We ran r2SCAN on Sc$_{2}$Pd$_{3}$Sn$_{2}$ [R3m] and found that its length of lattice vector a is 4.567 angstrom and its lattice parameter c is 22.30 angstrom.
We ran r2SCAN on Si-site Ge (Ge$_\text{Si}$) (site 2 of 3) in β′-Mg$_{9}$Si$_{5}$ (1 in 10) and found that its length of lattice vector a is 7.146 angstrom, its lattice parameter c is 12.30 angstrom, its ⟨d⟩ from the doped site to its 7 NNs is 2.758 angstrom and its atomic volume change ΔΩ/Ω$_{0}$ is 0.279 %.
When ZrMo$_{2}$O$_{8}$ [C2/m] is calculated with r2SCAN+rVV10, the length of lattice vector a is 9.712 angstrom, the lattice constant b is 6.024 angstrom and the lattice parameter c is 5.382 angstrom.
When MgLa$_{2}$Pt$_{3}$Zn$_{4}$ [C222] is calculated with r2SCAN, the length of lattice vector a is 5.787 angstrom, the lattice constant b is 5.793 angstrom and the lattice parameter c is 11.76 angstrom.
When Au-site Ag (Ag$_\text{Au}$) in YAuSi [P31m] (1 in 9) is calculated with r2SCAN, the length of lattice vector a is 7.005 angstrom, the lattice parameter c is 4.161 angstrom, the ⟨d⟩ from the doped site to its 12 NNs is 3.037 angstrom and the atomic volume change ΔΩ/Ω$_{0}$ is 0.175 %.
We ran r2SCAN on As-site Sb (Sb$_\text{As}$) in BaPdAsO$_{5}$ [C2/c] (1 in 4) and found that its length of lattice vector a is 7.590 angstrom, its lattice constant b is 9.716 angstrom, its lattice parameter c is 7.008 angstrom, its ⟨d⟩ from the doped site to its 4 NNs is 1.885 angstrom and its atomic volume change ΔΩ/Ω$_{0}$ is 1.286 %.
When Sn-site Sc (Sc$_\text{Sn}$) in A15 V$_{3}$Sn (1 in 8) is calculated with r2SCAN, the length of lattice vector a is 4.937 angstrom, the ⟨d⟩ from the doped site to its 12 NNs is 2.762 angstrom and the atomic volume change ΔΩ/Ω$_{0}$ is 0.137 %.
We ran HSE06 on O-site S (S$_\text{O}$) in ferroelectric LiTaO$_{3}$ (1 in 24) and found that its length of lattice vector a is 5.196 angstrom, its lattice parameter c is 13.96 angstrom, its ⟨d⟩ from the doped site to its 4 NNs is 2.346 angstrom and its atomic volume change ΔΩ/Ω$_{0}$ is 3.692 %.